Computed values

When a (0 0 1)-oriented surface of MnTiF₆ (space group Fm3̄m, cubic) (t_film = 15.8 Å) is calculated with r2SCAN, the ionization energy is 6.82 eV.
We ran PBEsol on PtNiAl3 (space group P21/m) and found that its volume is 14.7 Å³/atom.
We ran PBEsol on SrMgGaGe₂ (space group I4̄m2, tetragonal) and found that its bulk modulus is 52 GPa.
When a (112̄0)-oriented surface of Rb₂LiAlF₆ (space group P3̄m1, trigonal) (t_film = 8.8 Å) is calculated with sX-LDA, the ionization energy is 9.58 eV.
We ran MACE-MPA-0 (machine-learned potential) on Co2PtAl3 (space group P4/mmm) (remark: doubtful: it relaxed to a cell whose proportions differ from the given one's by over 8%) and found that its elastic constant C44 is 108.0 GPa, its Poisson's ratio (Hill average) is 0.336, its longitudinal speed of sound in a polycrystal is 5.766 km/s, its transverse speed of sound in a polycrystal is 2.863 km/s and its elastic Debye temperature is 411.6 K.
When a neutral vacancy on the Ta sublattice (VTa) in TaW₄ (space group I4/m, tetragonal) (25-atom supercell, Ta-rich conditions) is calculated with HSE06 (remark: doubtful: it includes the strain energy of another functional's geometry), the defect formation energy is 5.59 eV.
We ran HISS on a (0 0 1)-oriented surface of CuPtSb (space group Cmce, orthorhombic) (t_film = 9.7 Å) and found that its work function is 4.90 eV.
We ran HSEsol on Ta₂Ru₅Rh (space group Amm2, orthorhombic) and found that its density of states within about 0.4 eV of the Fermi level is 0.713 states/eV per atom and its energy of mixing from TaRh3 and TaRu3 in the P63/mmc structure is -12.02 meV/atom.
When a neutral vacancy on the C sublattice (VC) in Ti₆C₂NO₃ (space group C2/m, monoclinic) (calculated in a cell of 36 atoms) is calculated with HSEsol, the density of states within about 0.4 eV of the Fermi level is 0.341 states/eV per atom.
We ran LDA on a (1 1 0)-oriented surface of Cd₂SnO₄ (space group Pbam, orthorhombic) (t_film = 9.7 Å) and found that its electron affinity is 5.43 eV.
When neutral antisite Si on the Mg sublattice (SiMg) (4-fold site) in Mg₄SnSiO₈ (space group C2/m, monoclinic) (28-atom supercell, referenced to the pure elements) is calculated with r2SCAN, the defect formation energy is 4.61 eV.
When a (112̄0)-oriented surface of ZnInAsSe (space group R3m, rhombohedral) (t_film = 12.5 Å) is calculated with LDA (remark: doubtful: it includes the strain energy of another functional's geometry), the surface energy is 0.58 J/m2.
When Au₅InGe (space group P4/mmm, tetragonal) is calculated with LDA, the density of states within about 0.4 eV of the Fermi level is 0.318 states/eV per atom.
When the (010) surface of TlHClBr (space group Cm) (10.0 Å film) is calculated with HSE06, the calculated smallest direct gap is 4.584 eV.
When a neutral vacancy on the Zr sublattice (VZr) (next to 1 Y, 4 Zn and 8 Zr) in YZr₂Zn (space group P4mm, tetragonal) (32-atom supercell, referenced to the pure elements) is calculated with PBEsol, the defect formation energy is 1.89 eV.
We ran LDA on CaZn2Al2 (space group P4/nmm) and found that its calculated band gap is 0.00 eV.
When a neutral Hf vacancy (site 2 of 3) in Hf3ZrS6Se2 (space group P3m1) (48-atom cell, from the pure elements) is calculated with r2SCAN+D3(BJ), the defect formation energy is 7.96 eV.
When the (10-11) surface of AlB2-type TaB2 (space group P6/mmm) (4.1 Å film) is calculated with r2SCAN+SOC, the density of states within about 0.2 eV of the Fermi level is 0.218 states/eV per atom.
We ran r2SCAN+rVV10 on substitutional Sb on the Te site (SbTe) in Pb₄SSe₂Te (space group P2/m, monoclinic) (sublattice concentration 1/4) (remark: doubtful) and found that its substitution energy is 1.42 eV.
When Ag₂Al₂TeSe₃ (space group C2, monoclinic) is calculated with r2SCAN, the volume is 26.0 Å³/atom.
We ran PBEsol on a neutral Mn-on-Zn antisite (next to 8 Rh and 6 Zn) in MnRh3Zn4 (space group P4/mmm) (32-atom cell, from the pure elements) and found that its defect formation energy is 0.37 eV.
When LiGdS2 (space group R-3m) is calculated with HSE06, the net moment is 1.75 μB/atom.
When a (0 1 0)-oriented surface of PtSn4-type IrSn₄ (t_film = 5.7 Å) is calculated with r2SCAN+SOC (remark: doubtful: it includes the strain energy of another functional's geometry), the surface energy is 0.60 J/m2.
We ran GW (G0W0@PBEsol) on Mg₃BN₃ (space group P6₃/mmc, hexagonal) and found that its calculated widest gap near the Fermi level is 2.654 eV and its calculated gap between filled and empty levels is 2.654 eV.
When substitutional Bi on the S site (BiS) (next to 1 Co and 3 Cr) in Cr₄CoGaS₈ (space group F4̄3m, cubic) (sublattice concentration 1/32) is calculated with PBEsol (remark: doubtful: the moment doesn't fit the electron count, so bands are partly filled on this k-mesh), the net spin moment of the cell is 50.78 μB and the largest spin moment on one atom is 2.716 μB.
When the (001) surface of LaRh4Sn6 (space group I-42m) (14.4 Å film) is calculated with PBEsol, the surface energy is 1.15 J/m2.
When KFeSSe (space group P2, monoclinic) is calculated with HSE06, the calculated widest gap near the Fermi level is 2.171 eV, the calculated gap between filled and empty levels is 2.171 eV and the largest spin moment on one atom is 3.645 μB.
We ran PBEsol on HfMnO₄ (space group P2/c, monoclinic) (remark: not the ground state) and found that its mean electron mass is 1.08 m_e.
We ran PET-OMat-S (machine-learned potential) on MgCd₃Hg₃S₇ (space group Cm, monoclinic) and found that its bulk modulus is 52 GPa.
When RhNi₂Te₆ (space group P3̄1m, trigonal) is calculated with PBEsol+DMFT, the largest lasting moment of a d shell in the paramagnet is 0.062 μB, the largest instantaneous moment of a d shell is 1.142 μB and the mass enhancement of the quasiparticles is 1.085.
We ran PBEsol on substitutional N on the O site (NO) (site 2 of 3) in Ti₈CO₄ (space group P4̄m2, tetragonal) (sublattice concentration 1/8) and found that its density of states within about 0.4 eV of the Fermi level is 0.649 states/eV per atom.
We ran HSE06 on substitutional Cu on the Ir site (CuIr) in IrPtSn₄ (space group P4/mmm, tetragonal) (sublattice concentration 1/4) (remark: doubtful) and found that its density of states within about 0.4 eV of the Fermi level is 0.267 states/eV per atom.